crystal  symmetry  system  theory  result
NiAs-type AlP  P63/mmc  -  WC  Fermi-level density of states 0.172 states/eV per atom; average band velocity magnitude at EF 5.792 10⁵ m/s; E − EWZ 183.6 meV/atom
MnFeBr₄  -  two-dimensional crystal, uniaxial strain εyy = +1%, y in-plane and ⊥ shortest lattice vector  DFT (PBEsol)  Fermi-level density of states 0.876 states/eV per atom; spin polarisation near the Fermi level -100 %; maximum site-projected spin moment 4.345 μ_B; E_strain 0.400 meV/atom; uniaxial stress as force per unit width (positive for tension) 0.322 N/m
TaCrC2  R-3m  -  SCAN  Fermi-level density of states 0.346 states/eV per atom; average band velocity magnitude at EF 5.242 10⁵ m/s; spin polarisation near the Fermi level 31.13 %; maximum site-projected spin moment 2.346 μ_B
EuYN₂  P6̄m2  under 5 GPa  revTPSS  Fermi-level density of states 0.981 states/eV per atom; average band velocity magnitude at EF 1.228 10⁵ m/s; spin polarisation near the Fermi level 100 %; maximum site-projected spin moment 5.996 μ_B
AsGaSe₂Te  R3m  -  PBE+D3(BJ)  Fermi-level density of states 0.072 states/eV per atom
ZrVC₂  P4/mmm  +1.5% isotropic strain within the (001) plane  r2SCAN meta-GGA  Fermi-level density of states 0.489 states/eV per atom; average band velocity magnitude at EF 4.082 10⁵ m/s; E_strain 8.210 meV/atom; average in-plane stress (tensile positive) 7.862 GPa
rock-salt indium nitride  -  -  rev-vdW-DF2  Fermi-level density of states 0.017 states/eV per atom; arithmetic mean of the Voigt and Reuss shear moduli 98.37 GPa; Young's modulus E in the Hill approximation 245.2 GPa; C11 264.2 GPa; C12 109.6 GPa; C44 115.6 GPa
NiAs-type PtSn  P6₃/mmc  -2% [112̄0] uniaxial strain  DFT (PBE)  Fermi-level density of states 0.389 states/eV per atom; average band velocity magnitude at EF 9.527 10⁵ m/s; E_strain 0.852 meV/atom; applied uniaxial stress (σ > 0 for tension) -0.927 GPa